Compound  System  Functional  Remark  Calculated mean energy of the Sb s level in the gap (above the valence band edge) [eV]  Calculated bottom of the Sb s level in the gap (above the valence band edge) [eV]  Calculated top of the Sb s level in the gap (above the valence band edge) [eV]  Filling of the Sb s level in the gap [%]  Share on Sb of the Sb s level in the gap [%]
crystalline InGaZnO4 (R3m) at a substitutional Sb doping level of 3.1×10²¹/cm³ (Ga-site fraction 25%)  crystal with Ga and Zn in separate layers, periodic array of neutral dopants, at the undoped r2SCAN lattice, no spin-orbit coupling  TASK on r2SCAN geometries  not checked against measurements  1.73  0.920  1.98  100  32